Computed values

r²SCAN+U gives Cs2NiInO4 (Cmc21) a heat of formation of -1.43 eV atom⁻¹.
r2SCAN gives Li4Al2Ti5Nb4O25 (P1) a heat of formation of -2.97 eV atom⁻¹.
r2SCAN predicts that Li2La2Pr4Ga (I4/mmm) has a heat of formation of -0.09 eV atom⁻¹.
r2SCAN predicts that Hf2Rh3IrZn2 (Pn-3m) has a heat of formation of -0.89 eV atom⁻¹.
r²SCAN+rVV10 predicts that V2O5 (P4/nmm) has a heat of formation of -2.50 eV atom⁻¹. In the lab, V2O5 (Pmmn) shows a formation enthalpy of -370.6 kcal/mol, or -2.296 eV/atom (298.15 K).
r2SCAN predicts that PdCrNbO6 (P-421m) has a heat of formation of -1.94 eV atom⁻¹.
r2SCAN predicts that Al2Si7C7N2 (Cmc21) has a heat of formation of -0.58 eV atom⁻¹.
r2SCAN predicts that Si26BC24N (Pm) has a heat of formation of -0.30 eV atom⁻¹.
r2SCAN predicts that NaB3C (Pnma) has a heat of formation of -0.07 eV atom⁻¹.
HSE06 gives ZnBe4Te4S (R3m) a heat of formation of -0.60 eV atom⁻¹.
r2SCAN gives Pd6AuSb (Fm-3m) a heat of formation of -0.26 eV atom⁻¹.
PBEsol gives LiCaNb2O6 (R3) a heat of formation of -2.75 eV atom⁻¹.
r2SCAN gives Ta6O (C2/c) a heat of formation of -0.59 eV atom⁻¹.
r2SCAN predicts that LiIr2Sn3 (P63/mmc) has a heat of formation of -0.30 eV atom⁻¹.
r2SCAN predicts that SiPN3 (P21) has a heat of formation of -0.81 eV atom⁻¹.
r²SCAN+rVV10 gives TmAgSn (F-43m) a heat of formation of -0.61 eV atom⁻¹.